With HSE06 on r²SCAN geometries, we obtain for a Zn atom (bonded to 4 O; 3.43 Å from the defect) at an O vacancy holding two H (charge 0; as two H on metals; the missing O was bonded to 1 In and 2 Ga; nearest metals Ga at 1.6 Å, In at 2.2 Å, Ga at 2.5 Å, Zn at 2.9 Å and Ga at 3.6 Å) in low-density a-InGaZnO4 (ρ = 5.53 g/cm³) (remark: such values missed their lab check; a learned potential made the glass) a ⁶⁷Zn quadrupole coupling C_Q (eQV_zz/h) of 14.8 MHz.